With r²SCAN+rVV10, we obtain for S interstitial inside the layer of free-standing monolayer 2H-MoS<sub>2</sub> (remark: the same atoms are lower as another defect; not checked against measurements) a binding energy of the free neutral atom to the sheet (positive if bound) of -3.27 eV.
With DFT-HSE06, we obtain for interstitial Se inside the layer in free-standing monolayer WSe2 (2H) under 2% biaxial compression (remark: the same atoms are lower as another defect; not checked against measurements) a binding energy of the free neutral atom to the sheet (positive if bound) of -5.27 eV.